DFT results

Calculations on an O atom (bonded to 2 Ga and 1 Zn; to 3 Ga without the defect; 3.43 Å from the defect) at interstitial H (charge -1; as a hydroxyl; nearest metals Ga at 2.4 Å, Zn at 2.5 Å, Zn at 2.5 Å, Ga at 2.6 Å and Ga at 2.7 Å) in a-Ga-Zn-O (cation ratio Ga:Zn = 5:1) with HSE06 on r2SCAN geometries (remark: such values missed their lab check; a learned potential made the glass; metals trap two of the electrons; includes a lasting rearrangement of the glass; the sign means little, as η is near 1) yield a NQCC C_Q for ¹⁷O of 3.00 MHz.
Calculations on an O atom (bonded to 2 In and 1 Ga at 1.84 to 2.18 Å) in a-In-Ga-O (cation ratio In:Ga = 1:2) (pristine, quenched model 8) with r2SCAN with semicore states (remark: such values missed their lab check; a learned potential made the glass) yield a NQCC C_Q for ¹⁷O of 5.84 MHz.
With LAK on r2SCAN geometries, we obtain for an O atom (bonded to 4 In; 3.13 Å from the defect) at interstitial H (charge +1; as a hydroxyl; nearest metals In at 2.6 Å, In at 2.7 Å, In at 2.8 Å, In at 2.9 Å and In at 2.9 Å) in a-In2O3 (remark: such values missed their lab check; a learned potential made the glass; the sign means little, as η is near 1) a NQCC C_Q for ¹⁷O of 1.61 MHz.
Calculations on an O atom (bonded to 2 In and 1 Ga; to 2 In and 2 Ga without the defect; 1.74 Å from the defect) at an O vacancy (charge +2; the missing O was bonded to 2 In, 1 Ga and 1 Zn; nearest metals In at 2.3 Å, In at 2.3 Å, Ga at 2.3 Å, Zn at 2.4 Å and Ga at 3.6 Å) in amorphous In-Ga-Zn oxide (In:Ga:Zn = 3:2:1) with LAK on r2SCAN geometries (remark: such values missed their lab check; a learned potential made the glass; includes a lasting rearrangement of the glass) yield a NQCC C_Q for ¹⁷O of 4.61 MHz.
With LAK on r2SCAN geometries, we obtain for an O atom (bonded to 3 Ga; 2.50 Å from the defect) at interstitial H (charge -1; as H on metal; nearest metals Ga at 1.5 Å, Ga at 2.3 Å, Ga at 2.9 Å, Ga at 3.3 Å and In at 3.4 Å) in amorphous In-Ga oxide (In:Ga = 1:5) (remark: such values missed their lab check; a learned potential made the glass; usually not the lowest form at this charge) a NQCC C_Q for ¹⁷O of 5.53 MHz.
With HSE06 on r2SCAN geometries, we obtain for an O atom (bonded to 3 In; 3.83 Å from the defect) at interstitial H (charge -1; as H on metal; nearest metals Ga at 1.6 Å, In at 2.0 Å, Ga at 2.7 Å, In at 2.7 Å and Ga at 3.3 Å) in a-In-Ga-O (cation ratio In:Ga = 1:1) (remark: such values missed their lab check; a learned potential made the glass; usually not the lowest form at this charge) a NQCC C_Q for ¹⁷O of 4.59 MHz.
Calculations on an O atom (bonded to 1 Ga and 3 Zn; 3.26 Å from the defect) at interstitial H (charge -1; as H on metal; nearest metals Zn at 1.7 Å, Zn at 1.7 Å, Ga at 2.6 Å, Ga at 3.0 Å and Zn at 3.4 Å) in amorphous Ga-Zn oxide (Ga:Zn = 1:1) with LAK on r2SCAN geometries (remark: such values missed their lab check; a learned potential made the glass; the structure isn't a minimum in HSE06; usually not the lowest form at this charge; the sign means little, as η is near 1) yield a NQCC C_Q for ¹⁷O of 2.91 MHz.
Calculations on an O atom (bonded to 2 In, 1 Ga and 1 Zn; to 1 In, 1 Ga and 1 Zn without the defect; 3.78 Å from the defect) at an O vacancy holding one H (charge -1; as H on metal; the missing O was bonded to 1 In and 2 Ga; nearest metals In at 1.7 Å, Ga at 1.9 Å, Ga at 1.9 Å, Ga at 3.2 Å and Ga at 3.6 Å) in amorphous In-Ga-Zn oxide (In:Ga:Zn = 1:4:1) with LAK on r2SCAN geometries (remark: such values missed their lab check; a learned potential made the glass; metals trap two of the electrons, and in HSE06 such forms are almost never as stable as charge +1) yield a NQCC C_Q for ¹⁷O of -2.94 MHz.
Calculations on an O atom (bonded to 2 In and 2 Zn; to 2 In and 3 Zn without the defect; 2.99 Å from the defect) at interstitial H (charge -1; as a hydroxyl; nearest metals Zn at 2.4 Å, Zn at 2.5 Å, In at 2.9 Å, Zn at 3.0 Å and In at 3.1 Å) in a-In-Zn-O (cation ratio In:Zn = 1:2) with LAK on r2SCAN geometries (remark: such values missed their lab check; a learned potential made the glass; it may ionize in a larger cell; metals trap two of the electrons, and in HSE06 such forms are almost never as stable as charge +1; includes a lasting rearrangement of the glass) yield a NQCC C_Q for ¹⁷O of 2.86 MHz.
Calculations on an O atom (bonded to 4 In at 2.08 to 2.58 Å) in a-In-Zn-O (cation ratio In:Zn = 5:1) (pristine, quenched model 7) with r2SCAN with semicore states (remark: such values missed their lab check; a learned potential made the glass) yield a NQCC C_Q for ¹⁷O of 4.48 MHz.
With r2SCAN meta-GGA, we obtain for an O atom (neighbours In at 2.12 Å (which has 5 O), In at 2.13 Å (5 O), In at 2.42 Å (5 O), In at 2.49 Å (6 O); 2.44 Å from the defect) at an O vacancy (charge +2; the missing O was bonded to 4 In; nearest metals In at 2.4 Å, In at 2.4 Å, In at 2.7 Å, In at 2.9 Å and Zn at 3.6 Å) in amorphous In-Zn oxide (In:Zn = 2:1) (remark: such values missed their lab check; a learned potential made the glass) a NQCC C_Q for ¹⁷O of 4.62 MHz and a η (EFG) of 0.23.
With LAK on r2SCAN geometries, we obtain for an O atom (bonded to 3 In and 1 Zn at 2.09 to 2.33 Å) in amorphous In-Ga-Zn oxide (In:Ga:Zn = 10:1:1) (defect-free, quenched sample 5) (remark: such values missed their lab check; a learned potential made the glass) a NQCC C_Q for ¹⁷O of -4.20 MHz.